- anatase titanium dioxide, titanium-site yttrium (Y_Ti), net spin 1 μB at charge 0 and 0 μB at charge -1: HSE (remark: the same atoms are lower as another defect; the host also self-traps holes; such energies were too low in their lab check) vertical optical ionization energy, hole to the valence band, initial charge state 0 2.54 eV